Computed values

Within r²SCAN, Hf2Ba2Si3O12 (P213) is found to have a volume of 14 Å³ per atom.